Calculated properties

r2SCAN on HSE06 geometries run on monoclinic hafnia (P2_1/c), In incorporated on the Hf sublattice neighboring a H interstitial defect, charge -1, spin 1/2, about C1 symmetry, nucleus: H with 1 O at 0.98 Å and 1 Hf at 2.38 Å, part of the defect, 2.38 Å from the atom with the most spin (remark: this charge is never the stable one) finished: ¹H Fermi contact coupling = 8.02 MHz, axial component b of the ¹H hyperfine tensor (with A∥ = a + 2b) = 1.84 MHz, net unpaired spin inside the atomic Voronoi polyhedron = 0.011 electrons
PBEsol on HSE06 geometries run on zircon (ZrSiO4), Y incorporated on the Zr sublattice neighboring a H interstitial defect, charge -1, spin 1/2, about C1 symmetry, nucleus: H with 1 O at 0.98 Å and 1 Zr at 2.55 Å, part of the defect, 2.55 Å from the atom with the most spin (remark: this charge is never the stable one) finished: ¹H Fermi contact coupling = 6.36 MHz, axial component b of the ¹H hyperfine tensor (with A∥ = a + 2b) = 3.22 MHz, net unpaired spin inside the atomic Voronoi polyhedron = 0.015 electrons
HSE06 hybrid DFT run on hafnon (hafnium silicate), La incorporated on the Hf sublattice neighboring a H interstitial defect, charge -1, spin 1/2, about C1 symmetry, nucleus: H with 2 Si at 1.87 to 2.05 Å, 4 O at 1.91 to 2.14 Å and 1 La at 2.62 Å, part of the defect and with the most spin (remark: this charge is never the stable one) finished: ¹H Fermi contact coupling = 1227 MHz, axial component b of the ¹H hyperfine tensor (with A∥ = a + 2b) = 4.19 MHz, net unpaired spin inside the atomic Voronoi polyhedron = 0.602 electrons, s-orbital spin population in the atom's PAW sphere = 0.321 electrons, atomic p spin population ρp (PAW sphere) = 0.001 electrons
PBEsol on HSE06 geometries run on wurtzite AlN (P63mc), Be on Al's site next to interstitial H, charge -1, spin 1/2, about Cs symmetry, nucleus: H with 3 Al at 1.94 to 2.05 Å and 3 N at 2.01 to 2.14 Å, part of the defect and with the most spin (remark: this charge is never the stable one) finished: ¹H Fermi contact coupling = 958 MHz, axial component b of the ¹H hyperfine tensor (with A∥ = a + 2b) = 1.40 MHz, net unpaired spin inside the atomic Voronoi polyhedron = 0.475 electrons
r2SCAN on HSE06 geometries run on zinc-blende GaAs (F-43m), S on As's site next to interstitial H, charge +1, spin 1/2, about C3v symmetry, nucleus: H with 1 S at 1.60 Å and 1 Ga at 1.76 Å, part of the defect, 1.6 Å from the atom with the most spin (remark: this charge is never the stable one) finished: ¹H Fermi contact coupling = 200 MHz, axial component b of the ¹H hyperfine tensor (with A∥ = a + 2b) = 17.6 MHz, net unpaired spin inside the atomic Voronoi polyhedron = 0.235 electrons
DD-PBE0 on HSE06 geometries run on theta-aluminum oxide, H interstitial defect neighboring a H interstitial defect, charge -1, spin 1/2, about C1 symmetry, nucleus: H with 2 Al at 1.62 to 1.63 Å, part of the defect, 2.18 Å from the atom with the most spin (remark: this charge is never the stable one) finished: ¹H Fermi contact coupling = -0.01 MHz, axial component b of the ¹H hyperfine tensor (with A∥ = a + 2b) = 4.05 MHz, net unpaired spin inside the atomic Voronoi polyhedron = -0.001 electrons
HSE06 hybrid DFT run on HZO (Pc), W incorporated on the Hf sublattice neighboring a H interstitial defect, polar orthorhombic phase, Hf and Zr in alternate (001) planes, charge +1, spin 1, about C1 symmetry, nucleus: H with 1 O at 0.97 Å, 1 W at 2.41 Å and 1 Zr at 2.41 Å, part of the defect, 2.41 Å from the atom with the most spin finished: ¹H Fermi contact coupling = 5.68 MHz, axial component b of the ¹H hyperfine tensor (with A∥ = a + 2b) = 4.65 MHz, net unpaired spin inside the atomic Voronoi polyhedron = 0.017 electrons, s-orbital spin population in the atom's PAW sphere = 0.003 electrons
HSE06 hybrid DFT run on cubic yttria (Ia-3), Ge incorporated on the Y sublattice neighboring a H interstitial defect, charge -1, spin 1/2, on the Y site with 6 O at a mean 2.28 Å, about C1 symmetry, nucleus: H with 1 O at 0.99 Å and 2 Y at 2.65 to 2.75 Å, part of the defect, 2.24 Å from the atom with the most spin (remark: this charge is never the stable one) finished: ¹H Fermi contact coupling = -4.15 MHz, axial component b of the ¹H hyperfine tensor (with A∥ = a + 2b) = 16.8 MHz, net unpaired spin inside the atomic Voronoi polyhedron = 0.144 electrons, atomic p spin population ρp (PAW sphere) = 0.009 electrons